Calculated properties

formula; space group; system; theory; remark; energy relative to the P63/mmc structure [meV/atom]
3R graphite (carbon); -; initially R-3m, polymorph 2; LDA (VWN); doubtful: it includes the strain energy of another functional's geometry; 0.22
hexagonal vanadium(III) nitride; P6_3mc, no. 186; -; r²SCAN; doubtful: it includes the strain energy of another functional's geometry; 305.3
rock-salt germanium carbide; -; -; r²SCAN; doubtful: it includes the strain energy of another functional's geometry; 406.6
tetragonal germanium; P4_32_12, no. 96; -; LDA; doubtful: it includes the strain energy of another functional's geometry; 96.67
hexagonal hafnium(III) nitride; P6_3/mmc, no. 194; initially NiAs-type; r2SCAN+rVV10; doubtful: it includes the strain energy of another functional's geometry; 347.6
cubic TiGe; F-43m, no. 216; -; WC; doubtful: it includes the strain energy of another functional's geometry; 624.4
fluorite-type SnO2; Fm-3m; -; r2SCAN+D3(BJ); doubtful: it includes the strain energy of another functional's geometry; -378.8
Na2S; Pnma; -; PET-OMat-S (machine-learned potential); -; -63.92
orthorhombic boron nitride; Fmm2, no. 42; -; rev-vdW-DF2; -; -0.01
CuSe; Fm-3m; -; PBE; doubtful: it includes the strain energy of another functional's geometry; 56.42
hexagonal iron monotelluride; -; initial structure: Pnma; LDA; doubtful: it includes the strain energy of another functional's geometry; -1.23
cubic disodium disulfide; Pm-3m, no. 221; -; PBE; doubtful: it includes the strain energy of another functional's geometry; 374.8
C15 MgZn2; Fd-3m, no. 227; initial structure: Fd-3m; PET-OMAD-S (machine-learned potential); -; 10.27
V3Ga; Cmmm; -; SevenNet-0 (machine-learned potential); -; 8.36
orthorhombic chromium monoantimonide; Cmcm, no. 63; -; PET-OMat-S (machine-learned potential); -; -0.53
hexagonal zirconium(III) nitride; P6_3/mmc, no. 194; initialized in the P-3m1 phase; PET-OMAD-S (machine-learned potential); -; 0.00
cubic ordered Mg0.5Zn0.5; Pm-3m, no. 221; -; LDA; doubtful: it includes the strain energy of another functional's geometry; 16.25
cubic indium(II) telluride; Fm-3m, no. 225; -; LDA; doubtful; -14.30
BaCu; Pm-3m; -; MACE-MPA-0 (machine-learned potential); -; 129.6
TiP; Fm-3m; started as C2/m; r²SCAN; doubtful: it includes the strain energy of another functional's geometry; -43.96
rhombohedral elemental tin; R-3, no. 148; -; PET-OMAD-S (machine-learned potential); -; 23.65
cubic Heusler Mn3Ge; Fm-3m; -; r²SCAN; doubtful; 108.1
hexagonal MnZn3; P-6m2, no. 187; -; LDA; "not the ground state; doubtful"; 64.18
tetragonal strontium monoxide; P4/nmm, no. 129; -; RPBE; doubtful: it relaxed to a cell whose proportions differ from the given one's by over 8%; 170.2